formula; symmetry; system; functional; Seebeck coefficient with 10²⁰ electrons per cm³ at 300 K, with scattering in proportion to the density of states [μV/K]; Seebeck coefficient with 10²⁰ holes per cm³ at 300 K, with scattering in proportion to the density of states [μV/K]
OsAs2Se; P1; temperature: 300, doping: 20; scattering in proportion to the density of states in r2SCAN with spin-orbit coupling; -22; 29